Calculated properties

compound & symmetry & system & functional & remark & result \\
\hline
trigonal Nb₃V₄Sn₂ & P3̄m1 & - & DFT-r2SCAN & - & cell length a 4.523 Å; unit-cell parameter c 8.342 Å; volumetric mass density 8.089 g/cc; ⟨dNN⟩ 2.655 Å; shortest interatomic distance 2.463 Å \\
La3Ga3Ge & Imm2 & (010) surface, 6.6 Å film & DFT-r2SCAN & - & γ_surf 1.24 J/m2 \\
6H-SiC & P63mc & Mg substituting for Si (site 3 of 3), 1 in 24 & PBEsol+SOC & doubtful: the moment doesn't fit the electron count, so bands are partly filled on this k-mesh & total magnetic moment per cell 0.625 μB; maximum local spin moment 0.070 μB; largest magnitude of the atomic orbital moment μL 0.000 μB \\
monoclinic LaY₆LuSi₈ & Cm & - & PET-OMat-S (machine-learned potential) & - & E_f -0.81 eV/atom \\